ordered CaCd0.5Zn0.5OS (P3m1, #156)
functional: DFT-LDA
harmonic mean of the directional hole effective masses: 0.566 m0

bismuth antimonate (I4_1/amd, #141), keeping the BiVO4 lattice
functional: r2SCAN meta-GGA
harmonic mean of the directional hole effective masses: 0.714 m0
shear modulus (VRH average): 29.15 GPa
Young's modulus (Voigt–Reuss–Hill average): 83.18 GPa
elastic stiffness constant C11: 302.7 GPa
elastic stiffness constant C12: 97.06 GPa

ordered Mg0.4Hg0.6S0.8Se0.2 (Imm2, #44)
functional: DFT (PBEsol)
harmonic mean of the directional hole effective masses: 0.226 m0

SnHfBr6 (C2/m)
functional: SCAN
remark: doubtful
harmonic mean of the directional hole effective masses: 0.449 m0

C16H28CuN2O2 (C2/c, #15)
functional: rVV10
remark: doubtful
harmonic mean of the directional hole effective masses: 5.049 m0

C5FeO5 (C2/c, #15), biaxial ε∥ = +2.4%, (100) plane
functional: HSE06+D3
remark: doubtful
harmonic mean of the directional hole effective masses: 7.192 m0

As2CCs2 (I4/mmm, #139)
functional: TASK
harmonic mean of the directional hole effective masses: 1.471 m0

α-silver gallium oxide, biaxial ε∥ = +0.75%, (0001) plane
functional: DFT (PBEsol)
remark: doubtful
harmonic mean of the directional hole effective masses: 0.669 m0

BeSSe3Zn3 (Cm, #8)
functional: DFT (PBEsol)
harmonic mean of the directional hole effective masses: 0.305 m0

BaAgLiSe2 (Cmme)
functional: DFT (PBEsol)
remark: doubtful
harmonic mean of the directional hole effective masses: 0.599 m0

vacancy-ordered double perovskite rubidium hexachloroplatinate
functional: DFT-LDA
harmonic mean of the directional hole effective masses: 2.644 m0

zinc aluminate (Cmcm, #63)
functional: r2SCAN meta-GGA
harmonic mean of the directional hole effective masses: 1.454 m0

Ag2CdGeSeTe3 (Cm, #8)
functional: HLE17
remark: doubtful: the gap is so narrow that the bands may be inverted
harmonic mean of the directional hole effective masses: 0.358 m0

cubic double perovskite Sr2WCdO6 (Fm-3m)
functional: DFT (PBEsol)
remark: doubtful
harmonic mean of the directional hole effective masses: 0.606 m0

corundum-type Mg4O9Ta2
functional: DFT (PBEsol)
remark: doubtful
harmonic mean of the directional hole effective masses: 2.724 m0

C2Cl4N3P (Cmcm, #63), biaxial ε∥ = +0.5%, (001) plane
functional: SCAN+rVV10
harmonic mean of the directional hole effective masses: 2.186 m0